compound & symmetry & case & theory & remark & ballistic conductance per width [G₀/nm] & ballistic conductance per cross-sectional area [×10¹⁵ S/m²] & ratio to the bulk's ballistic conductance per area & ratio to the bulk's conductivity (at the same constant relaxation time) \\
\hline
hexagonal TaSi2 (tantalum disilicide) & P6222, hexagonal & substrate-free layer, 1.09 nm thick, parallel to the (0001) plane, 5-monolayer film, J ∥ [10-10], 300 K & PBEsol + non-self-consistent spin-orbit coupling on rescaled r2SCAN geometries & not checked against measurements & 7.63 & 0.542 & 1.51 & 1.10 \\